Calculated properties

r2SCAN meta-GGA predicts that half-Heusler MnPtSb has a computed energy gap including spin-orbit interaction of 0.00 eV.

HSE06 hybrid DFT predicts that a configurationally random alloy of W(Te1−xSex)2 (x = 0.75) [P63/mmc, hexagonal] has a computed energy gap including spin-orbit interaction of 1.38 eV, a computed Eg^dir of 1.76 eV and a computed band gap bowing parameter of -0.01 eV.

r2SCAN+rVV10 gives YTe2S [Cmcm, orthorhombic] a computed energy gap including spin-orbit interaction of 0.00 eV.

HSE06 hybrid DFT predicts that a configurationally random alloy of SrxCa1−xTa2O6 (x = 0.083) [Pnma, orthorhombic] has a computed energy gap including spin-orbit interaction of 5.10 eV and a computed band gap bowing parameter of 0.04 eV.